Computed values

Task: estimate the rev-vdW-DF2 on r2SCAN+rVV10 geometries result for one H2O molecule in Nb2O5 in the amorphous state (at one cell's lowest site, centred 2.54 Å from the nearest atom of the undisturbed glass, closest contact H to O 1.55 Å) (remark: not checked against measurements; a learned potential made the glass; for the intact gas, which may also react with the glass).
Answer: incorporation energy E_inc (free-gas reference, negative means bound) -1.38 eV

Q: What does harmonic transition-state theory on RPBE//rev-vdW-DF2 give for the reaction Mo((CH3)3CN)2(HN(CH3)2)(NH)* → Mo((CH3)3CN)2(NH)* + HN(CH3)2* on Mo/N-terminated β-Mo2N(001)?
A: The log10(k_f/s⁻¹) at 200 °C is 9.7, the log10(k_f/s⁻¹) at 300 °C is 10.3 and the log10(k_f/s⁻¹) at 400 °C is 10.7.

Task: estimate the HSE06 on r2SCAN geometries result for an O atom (bonded to 1 In, 2 Ga and 1 Zn; 2.70 Å from the defect) at an O vacancy holding two H (charge 0; as two H on metals; the missing O was bonded to 2 In, 1 Ga and 1 Zn; nearest metals Zn at 2.1 Å, In at 2.2 Å, Ga at 2.3 Å, In at 2.4 Å and In at 3.3 Å) in amorphous indium gallium zinc oxide with an atomic ratio of In:Ga:Zn = 1:2:1 (remark: such values missed their lab check; a learned potential made the glass).
Answer: ¹⁷O quadrupole coupling C_Q (eQV_zz/h) -2.91 MHz

Task: estimate the r2SCAN ΔSCF on r2SCAN+rVV10 geometries result for a surface O atom (bonded to 2 Hf, and to C of the adsorbate; level with the adsorbate-free surface's top heavy atom) beside intact adsorbed C2H4 on pristine (001) facet of m-HfO2 (coverage 0.95 per nm²) (remark: its lab check passed, but had no case like this; the surface is metastable, as it has a lower form; a bond of the surface opens).
Answer: O 1s binding energy (referenced to the vacuum level of the adsorbate-free surface, calibrated to one measured line) 537.06 eV, O 1s BE shift from the substrate signal 1.01 eV, O 1s initial-state shift vs. the substrate line 0.49 eV and final-state contribution to the O 1s core-level shift relative to the substrate peak 0.52 eV

Q: What does HSE06 on r2SCAN geometries give for a Zn atom (bonded to 4 O; 2.67 Å from the defect) at interstitial H (charge +1; as a hydroxyl; nearest metals Zn at 2.6 Å, Zn at 2.6 Å, Zn at 2.7 Å, Zn at 3.1 Å and Ga at 3.4 Å) in amorphous Ga-Zn oxide (Ga:Zn = 1:5) (remark: such values missed their lab check; a learned potential made the glass; includes a lasting rearrangement of the glass)?
A: The C_Q(⁶⁷Zn) is 24.9 MHz.

Task: estimate the optB88-vdW//rev-vdW-DF2 result for the reaction MoH2(EtCp)2* → MoH2(cyclo[C(CH2CH2)CHCHCHCH])(EtCp)* + H* on Mo(110) precovered with 9.1 H per nm² (1.75 nm² cell) (remark: the same calculation in rev-vdW-DF2 missed its lab check on clean surfaces' barriers; an adsorbate's ring lies on the surface, and has nearly left its metal).
Answer: E_a from the adsorbed reactant 1.03 eV

Q: What does PBEsol on HSE06 geometries give for Br_O in bixbyite In2O3 in #206 (charge +2, spin 1/2, about C1 symmetry, nucleus: In with 6 O at 2.11 to 2.27 Å, 2.27 Å from the atom with the most spin) (remark: the isotropic part lacks core polarization)?
A: The ¹¹⁵In isotropic hyperfine constant is -58.7 MHz and the axial component of the ¹¹⁵In hyperfine tensor, (A∥ − a_iso)/2 is -1.83 MHz.

Task: estimate the r2SCAN on r2SCAN+rVV10 geometries result for a Si atom (in C2H6ClSi; bonded to 2 C and Cl, and to O of the surface) of reacted SiMe2Cl2 (split into C2H6ClSi (on O and Zr) and Cl (on Zr)) on pristine (-111) facet of m-ZrO2 (coverage 0.75 per nm²) (remark: other products may be lower).
Answer: Si Bader charge (ground state) 2.90 e, Bader atomic charge q(Si) in the core-hole final state, hole charge counted 2.24 e and gain in QTAIM electron population of the adsorbate due to the core hole (exaggerates the charge transfer) 0.29

Task: estimate the result of a mean-field microkinetic model on optB88-vdW//rev-vdW-DF2 (worse than guessing on published processes) for thermal ALD of TiSi2 on Si/Ti-terminated C54-TiSi2(131) (axes a < b < c) from TiI4, then SiH3CH3 (doses: 10 Pa for 2 s then 100 Pa for 10 s, with 5 s purges) (remark: this model missed its lab check; saturation is unsure, as dense layers rebuild the surface; no growth of TiSi2, with solid C favoured; that may be false, as this functional puts deposition too far uphill).
Answer: net growth per cycle of silicon at a deposition temperature of 200 °C 0.00 atoms/nm², net growth per cycle of titanium at a deposition temperature of 200 °C 0.00 atoms/nm², net growth per cycle of silicon at a deposition temperature of 300 °C 0.00 atoms/nm², net growth per cycle of titanium at a deposition temperature of 300 °C 0.00 atoms/nm², net growth per cycle of silicon at a deposition temperature of 400 °C 0.00 atoms/nm² and net growth per cycle of titanium at a deposition temperature of 400 °C 0.00 atoms/nm²

Q: What does r2SCAN with a full core hole give for an O atom (of a hydroxyl; neighbours Ga at 1.88 Å (which has 4 O), Ga at 1.91 Å (5 O); H at 0.984 Å; 0.98 Å from the defect) at interstitial H (charge +1; as a hydroxyl; nearest metals Ga at 2.6 Å, Ga at 2.6 Å, Ga at 2.7 Å, Ga at 3.1 Å and In at 3.3 Å) in amorphous oxide of In and Ga in the atomic ratio 1:2 (remark: such values missed their lab check; a learned potential made the glass; includes a lasting rearrangement of the glass)?
A: The change in oxygen K-edge X-ray absorption onset energy from that of the same atom without the defect is 1.73 eV and the O K-edge absorption centroid shift relative to the same atom without the defect is 1.18 eV.

Task: estimate the optB88-vdW//rev-vdW-DF2 result for Ni(acac)2 adsorbed on Ni/Si-terminated NiSi(111) precovered with 3.9 CH3 per nm² (1.54 nm² cell, acac: acetylacetonate) (remark: the same calculation in rev-vdW-DF2 missed its lab check on clean surfaces).
Answer: adsorption energy E_ads (negative = bound) -1.58 eV and ΔΔE_ads vs. clean surface (positive = weaker binding) 1.07 eV

Q: What does rev-vdW-DF2//r2SCAN+rVV10 give for SiMe3(NMe2) adsorbed on bare zinc-blende ZnS(110) (coverage 0.82 per nm², intact) (remark: the same calculation in r2SCAN+rVV10 missed its lab check)?
A: The adsorption energy (negative if bound) is -0.93 eV.

Q: What does r²SCAN give for oxygen vacancy near the Al2O3/Si(001) interface (6.7 Å into the amorphous Al2O3 from interface 1, the upper (001) face of Si against Al2O3, total charge 0, reaction: the O vacancy + H2 → 2 H on its cations) (remark: one path at one site in one model; the reactants have a lower arrangement; only H's modes are counted; not checked against measurements)?
A: The change in forward barrier height due to zero-point energy, for hydrogen is -0.059 eV, the ΔE_ZPE‡ (forward, D) is -0.042 eV, the ΔZPE‡_rev (H) is -0.061 eV, the ΔE_ZPE,rev (D) is -0.043 eV, the ΔZPE of reaction for H is 0.002 eV and the ΔZPE of reaction for D is 0.001 eV.

Task: estimate the LC-ωPBE-D3(BJ)/SMD//B3LYP-D4 result for the aqueous oxidation of the Ge-Si bond of Ge(OH)2-Si on an edge of a ten-atom cage cut from silicon and capped with H, as on a (100) face, with Si elsewhere (a cluster model of SiGe) by peracetic acid (3 further explicit waters, etchant at 1 mol/L, multistep oxidation) (remark: this method missed its lab check).
Answer: G_rel of the reactant complex (RC) at 25 °C, with the infinitely separated reactants set to zero 8.6 kJ/mol, G(TS1) − G(separated reactants) for Si–O formation at 25 °C 94.7 kJ/mol, G(intermediate) − G(separated reactants) with the bond still intact at 25 °C 85.5 kJ/mol, Gibbs energy of the second transition state relative to the separated reactants (Ge-O forms, Ge-Si breaks and O-O breaks, 25 °C) 101.0 kJ/mol and ΔG_PC relative to isolated reactants (T = 25 °C) -425.3 kJ/mol

Task: estimate the HSE06-D3(BJ)//r2SCAN+rVV10 with a ωB97M-V cluster correction result for the reaction O-WF5* + H2Se → O-WF4(SeH)* + HF (co-reactant's ligand exchange; following O-H* + WF6 → O-WF5* + HF; the grafted W is bonded to one O of the surface) on hydroxylated α-cristobalite SiO2(101) (single silanols, 4.9 OH/nm²) (1.63 nm² cell) (remark: not checked against measurements).
Answer: reactant adsorption energy (negative if bound) -0.42 eV, reaction energy from separated reactants to separated products 0.69 eV, pre-desorption reaction energy E_rxn (vs. separated reactants) 0.24 eV and gaseous product desorption energy 0.45 eV

Task: estimate the r2SCAN-D4//ωB97X-D3(BJ) result for the product complex of the gas-phase ligand exchange PtH(CH3)(cod) + AlH3 → PtH2(cod) + AlH2(CH3) (singlet; cod: 1,5-cyclooctadiene) (remark: not checked against measurements).
Answer: H(298 K) − ΣH(free reactants, 298 K) -172.6 kJ/mol

Task: estimate the r²SCAN result for Ca on Ta's site in ferroelectric LiTaO3 in R3c (remark: this charge state isn't settled).
Answer: d_NN(Ca–O) at q = +3 2.15 Å and Ca displacement from the ideal lattice site, charge state +3 0.22 Å

Task: estimate the HSE06-D3(BJ)//r2SCAN+rVV10 result for the etch step (*Si)2Si(OH)2 + H2O(g) + H2O(g) → (*Si)Si(OH)3 + *SiH + H2O(g) (H2O breaking the Si-Si back bond, with a second H2O as the proton's relay; once the site has reacted with 1 H2O) on H-terminated Si0.5Ge0.5(100)-(2×1) with one H per dimer atom (at the Si that starts bonded to O at 1.64, O at 1.65, Si at 2.36 and Si at 2.36 Å, whose 2.36 Å bond breaks, 1.22 nm² cell) (remark: r2SCAN+rVV10 missed its lab check on barriers; one random arrangement of the alloy).
Answer: activation energy E_a with respect to the adsorbed reactant state 1.53 eV, E(TS) − E(separated reactants) 0.49 eV and E(TS) − E(adsorbed products) 1.47 eV

Q: What does G0W0@ωB97X-D3(BJ)//ωB97X-D3(BJ) give for gaseous Si(vinyl)Cl2 (name: dichloro(vinyl)silicon) (remark: not checked against measurements)?
A: The binding energy of occupied level 1, counted from the highest, with levels of like energy grouped is 8.6 eV, the binding energy of occupied level 2, counted from the highest, with levels of like energy grouped is 11.0 eV, the binding energy of occupied level 3, counted from the highest, with levels of like energy grouped is 12.0 eV, the binding energy of occupied level 4, counted from the highest, with levels of like energy grouped is 12.2 eV, the binding energy of occupied level 5, counted from the highest, with levels of like energy grouped is 13.0 eV and the binding energy of occupied level 6, counted from the highest, with levels of like energy grouped is 13.1 eV.

Task: estimate the LAK ΔSCF on r2SCAN geometries result for a W atom (bonded to 1 H at 1.84 Å and 11 W at 2.67 to 3.19 Å; bonded to the added H; 3.2 Å into the electrode from the electrode's outer plane that the polarization points away from) at interstitial H (3.1 Å into the electrode from the electrode's outer plane that the polarization points away from) in a stack of orthorhombic Hf0.5Zr0.5O2 between W(001) electrodes with 6.0 more O per nm² (remark: atoms' shifts narrowly missed their lab check; one small model of the interface; the stack has a lower, rebuilt form).
Answer: Fermi-level-referenced W 4f7/2 binding energy (calibrated with one measured line) 31.10 eV and ΔBE of W 4f (reference: mean line inside the electrode, defect absent) 0.07 eV

Task: estimate the PBEsol ΔSCF on r2SCAN+rVV10 geometries result for a Si atom (in C4H9Si; bonded to 4 C) of reacted SiMe4 (split into C4H9Si (on Si) and 3 × H (on N)) on pristine β-Si3N4(0001) (coverage 0.67 per nm²) (remark: its lab check passed, but had no case like this; the surface is metastable, as it has a lower form; other products may be lower).
Answer: Si 2p3/2 binding energy (referenced to the vacuum level of the adsorbate-free surface, calibrated to one measured line) 106.23 eV and Si 2p3/2 BE shift from the substrate signal -0.50 eV

Q: What does LAK on r2SCAN geometries give for an O atom (bonded to 3 In and 1 Ga; 3.50 Å from the defect) at an O vacancy (charge +2; the missing O was bonded to 2 In and 1 Ga; nearest metals Ga at 2.3 Å, In at 2.5 Å, In at 2.5 Å, Ga at 2.6 Å and In at 2.9 Å) in amorphous oxide of In and Ga in the atomic ratio 3:1 (remark: such values missed their lab check; a learned potential made the glass)?
A: The ¹⁷O quadrupole coupling C_Q (eQV_zz/h) is 4.74 MHz.

Q: What does RPBE give for Sb substituting for Si at the coincidence interface of Si-terminated NiSi2(111) with Si-terminated 3C-SiC(111) (one solute atom per 1.13 nm², matched at 9:13 surface cells, rotated by 13.9°, SiC strained by 2.9% and 2.9%) (remark: not checked against measurements; an idealized interface, with no sites tried inside the SiC)?
A: The energy change on moving the solute from a substitutional site in bulk NiSi2 to the most stable segregation site is -0.75 eV.

Task: estimate the PBEsol on HSE06 geometries result for Sn on Ge's site next to interstitial H in diamond-cubic Ge in Fd-3m (at the measured lattice, charge 0, spin 1/2, about C3v symmetry, nucleus: Ge with 3 Ge at 2.43 to 2.45 Å and 1 Sn at 2.60 Å, 2.6 Å from the atom with the most spin, mean of 3 alike) (remark: this charge is never the stable one; not a gapped ground state in this method; sensitive to the k-mesh).
Answer: Voronoi spin population of the atom 0.016 electrons

Task: estimate the ωB97M-V/SMD//B3LYP-D4 with no outer waters result for the aqueous conversion of [Cd(C4H5O6)(H2O)6]⁺ (capped trigonal prismatic, singlet, ligand bound by 1 carboxyl O, protonated at alcohol O ×2 and carboxyl O) to [Cd(C4H5O6)(H2O)5]⁺ (octahedral, singlet, ligand bound by 1 carboxyl O, protonated at alcohol O ×2 and carboxyl O) (balanced by liquid water; ligand, in any protonation state: L-tartrate) (remark: not checked against measurements).
Answer: standard Gibbs free energy change at 25 °C -14.8 kJ/mol

Task: estimate the r²SCAN result for the Cl_Te–P_Te center in ZnTe (charge 0, Cs symmetry, local vibrational mode: the 6th highest of 9, mostly of atoms other than the defect's P and Cl, in a phonon gap).
Answer: mode kinetic energy fraction on the defect Cl 0.02, fraction of the mode's kinetic energy on a Zn atom 2.62 Å from the defect's Cl atom 0.02, fraction of the mode's kinetic energy on a Zn atom 2.56 Å from the defect's Cl atom 0.02 and fraction of the mode's kinetic energy on a Zn atom 2.61 Å from the defect's Cl atom 0.02

Task: estimate the transition-state theory on rev-vdW-DF2//r2SCAN+rVV10 result for the reaction NH3 → NH2* + H* (dissociative adsorption) on bare Cu(110) (1.08 nm² cell) (remark: r2SCAN+rVV10 missed its lab check on barriers).
Answer: log10 of the reaction rate per free site in s⁻¹ from the gas at 1 Torr and 200 °C -2.7, log10 of the reaction rate per free site in s⁻¹ from the gas at 1 Torr and 300 °C -1.7, log10 of the reaction rate per free site in s⁻¹ from the gas at 1 Torr and 400 °C -1.0, base-10 logarithm of the rate constant (s⁻¹) at 100 °C, with the adsorbed state as the initial state -5.0, base-10 logarithm of the rate constant (s⁻¹) at 200 °C, with the adsorbed state as the initial state -1.5 and base-10 logarithm of the rate constant (s⁻¹) at 300 °C, with the adsorbed state as the initial state 0.9

Task: estimate the HISS result for a gallium dangling bond back-bonded to three nitrogen atoms near the interface of SiO2 on polar Al0.25Ga0.75N faces (0.6 Å into the Al0.25Ga0.75N from interface 1, the metal face, (0001), of Al0.25Ga0.75N against SiO2, total charge 0, reaction: among the atoms of Ga• + HCl, a step that breaks Ga-Cl, Ga-H, Ga-O and Cl-H and forms Al-Cl and O-H) (remark: one path at one site in one model; a more direct path may be much lower; not checked against measurements).
Answer: barrier for the forward reaction 0.07 eV and energy of the transition state relative to the final state 1.06 eV

Task: estimate the HISS result for P vacancy near the pseudomorphic In0.5Ga0.5P/GaAs(001) interface (0.7 Å into the In0.5Ga0.5P from interface 1, at a site bonded to 3 Ga + 1 In) (remark: one site in one model; a metastable level in HSE06; the same calculation in HSE06 missed its lab check).
Answer: E(+3/+2) − E_V, with E_V of GaAs 0.05 eV

Q: What does r2SCAN-D4//rev-vdW-DF2 give for solid Cr(C6H9)(C5H5)(CO)2 (C6H9 has SMILES C1=CCCC[CH-]1) (molecular crystal, space group P21/c, 4 formula units per primitive cell) (remark: the same calculation in rev-vdW-DF2 missed its lab check on differences between like compounds)?
A: The sublimation energy excluding zero-point and thermal contributions is 95.1 kJ/mol, the solid-to-gas enthalpy change at 298 K is 89.9 kJ/mol and the change in D4 dispersion energy on sublimation (static, gas minus crystal) is 59.2 kJ/mol.

Task: estimate the B3LYP-D4/C-PCM with no outer waters result for [Ge(C9H6NO)(OH)3]⁰(aq) (trigonal bipyramidal, singlet, ligand bound by 1 phenolic O and 1 ring N; ligand, in any protonation state: 8-hydroxyquinolinate).
Answer: germanium–phenolic O bond length 1.864 Å, Ge–N(ring) bond length 2.079 Å, shortest Ge–OH bond length 1.805 Å and length of the longest germanium–hydroxide bond 1.839 Å

Task: estimate the rev-vdW-DF2 result for Co(CH3CH(CH2)NC(CH3)NCH(CH3)CH3) adsorbed on Co/Si-terminated CoSi(100) precovered with 15.4 Si per nm² (1.56 nm² cell) (remark: this method missed its lab check on clean surfaces; the surface itself rearranges; the layer rearranges into a higher form than its reference, and a lower one may exist; the layer is metastable; it binds differently on the clean surface).
Answer: ΔΔE_ads vs. clean surface (positive = weaker binding) -1.07 eV